Computed values

Crystal; Space group; Case; Method; Remark; Result
interstitial O atom in the vicinity of the a-ZrO2/a-Al2O3 interface; -; 2.7 Å from interface 1 in a-ZrO2, coordinated by 1 Al and 1 O in the +2 charge state and by 3 Al in the -2 charge state; TASK; "one site in one model; a metastable level in HSE06; the glass itself may hold the carrier; includes a wider rearrangement of the stack; not converged with the cell's size; its depth differs with its charge; the same calculation in HSE06 missed its lab check"; transition level above valence band of amorphous ZrO2 (-1/-2) 0.87 eV
ferroelectric Pca2_1 Hf0.5Zr0.5O2(001) film sandwiched between N-terminated TiN(111) electrodes under short-circuit conditions; -; 8 cation planes thick, ordered alloy, rock-salt TiN strained to fit the film, abrupt single-domain model, polarization counted from cubic fluorite, with 1 O added for each outermost cation at its top interface; LDA on r2SCAN+rVV10 geometries; "not checked against measurements; an electrode reconstructed"; energy difference between the polarities (polarized up minus down) 0.31 J/m²
CCHCHCHC adsorbed on N-precovered Ir(111) with 3.9 N atoms per nm²; -; surface cell area 1.03 nm²; RPBE//rev-vdW-DF2; the same calculation in rev-vdW-DF2 missed its lab check on clean surfaces; "formation energy (against CH4(g) and H2(g)) 6.80 eV; change in adsorption energy from the clean surface (positive if weaker) 0.76 eV"
reaction Si3H8* → SiH3SiH2SiH2* + H* on Si-terminated CoSi2(111) precovered with 1.8 PF3 per nm²; -; surface cell area 1.12 nm²; harmonic transition-state theory on rev-vdW-DF2; this method missed its lab check on clean surfaces' barriers; "log10 of the forward rate constant in s⁻¹ (200 °C) 6.9; log10 of the forward rate constant in s⁻¹ (300 °C) 7.8; log10 of the forward rate constant in s⁻¹ (400 °C) 8.4; log10 of the backward rate constant in s⁻¹ (300 °C, per site at unit coverages) 1.8; log10 of the reaction probability per collision from the gas (300 °C, if the layer doesn't block it) -3.6"
HfZrO4; Pc; Ga on Hf's site next to N on O's site, polar orthorhombic phase, Hf and Zr in alternate (001) planes, charge -1, spin 1/2, on the O site with 2 Hf and 1 Zr at a mean 2.11 Å, about C1 symmetry, nucleus: N with 1 Ga at 1.95 Å, 1 Hf at 2.22 Å and 1 Zr at 2.25 Å, part of the defect and with the most spin; HSE06; this charge is never the stable one; "isotropic ¹⁴N hyperfine coupling a 24.4 MHz; axial ¹⁴N hyperfine coupling b (A∥ = a + 2b) 38.4 MHz; quadrupole coupling eQVzz/h of ¹⁴N 5.35 MHz; field-gradient asymmetry η 0.47; net spin on the atom (in its Voronoi cell) 0.876 electrons; net s spin on the atom (in its PAW sphere) 0.020 electrons"
2H-WSe2; P63/mmc; N on Se's site next to N on Se's site, 2H polytype, at the measured lattice, charge 0, Cs symmetry, local vibrational mode: the 6th highest of 8; r2SCAN; -; "harmonic wavenumber 535 cm-1; harmonic wavenumber (¹⁵N in place of ¹⁴N at both of the defect's N) 518 cm-1"
adsorbed HI on Si-terminated Mo3Si(110) carrying 5.9 pre-adsorbed I per nm²; -; surface cell area 1.35 nm²; rev-vdW-DF2; this method missed its lab check on clean surfaces; adsorption energy (negative if bound) -0.21 eV
non-crystalline In–Ga–Zn oxide with [In]:[Ga]:[Zn] = 1:1:2; -; 36 Zn atoms, non-defective cell, melt-quench realization 7; r2SCAN; "such values missed their lab check; a learned potential made the glass"; "mean size of the quadrupole coupling C_Q of ⁶⁷Zn (over all) 24.8 MHz; mean size of the quadrupole coupling C_Q of ⁶⁷Zn (over the 33 bonded to 4 O) 24.4 MHz"
a Ga vacancy with added H near the interface of Al2O3 on GaN(0001); -; 3.4 Å into the GaN from interface 1, the Ga face, (0001), of GaN against Al2O3; HSE06; one site in one model; "net spin moment (charge state -1) 1 μB; length of the H atom's shortest bond, to N (charge state -1) 1.028 Å; intrinsic atomic orbital (IAO) charge of the H atom (charge state -1) 0.33 e; largest Hirshfeld spin of one atom, on N (charge state -1) 0.74 μB"
low-density amorphous InGaZnO4 (4.75 g/cm³); -; "O atom (bonded to 1 In, 1 Ga and 1 Zn; 3.38 Å from the defect) at interstitial H (charge -1; as a hydroxyl; nearest metals In at 2.5 Å, Zn at 2.7 Å, Zn at 2.7 Å, In at 3.6 Å and Ga at 3.6 Å)"; HSE06 on r2SCAN geometries; "such values missed their lab check; a learned potential made the glass; metals trap two of the electrons, and in HSE06 such forms are almost never as stable as charge +1"; quadrupole coupling C_Q of ¹⁷O 6.10 MHz
*CH3CH2CH → *CH3CH2C + *H on Mo5Si3(110) (Si-terminated); -; -; harmonic transition-state theory on optB88-vdW//rev-vdW-DF2; the same calculation in rev-vdW-DF2 missed its lab check on barriers; "log10 of the forward rate constant in s⁻¹ (200 °C) 8.0; log10 of the forward rate constant in s⁻¹ (300 °C) 8.9; log10 of the forward rate constant in s⁻¹ (400 °C) 9.5; log10 of the backward rate constant in s⁻¹ (300 °C, per site at unit coverages) 4.8"
Ga2O3 in the amorphous phase; -; "O atom (bonded to 4 Ga; to 3 Ga without the defect; 3.75 Å from the defect) at an O vacancy (charge +2; the missing O was bonded to 3 Ga; nearest metals Ga at 2.2 Å, Ga at 2.5 Å, Ga at 2.5 Å, Ga at 3.0 Å and Ga at 3.6 Å)"; HSE06 on r2SCAN geometries; "such values missed their lab check; a learned potential made the glass"; quadrupole coupling C_Q of ¹⁷O 3.24 MHz